The (30-1) surface of Mg18Cd5SnTe24 in P2 was studied in r²SCAN, where its surface energy per unit area equals 0.33 J/m2.
Within r²SCAN+U+rVV10, the (10-1) surface plane of Fe1 N2 O6 in C2/c is found to have a surface energy per unit area of 0.30 J/m2.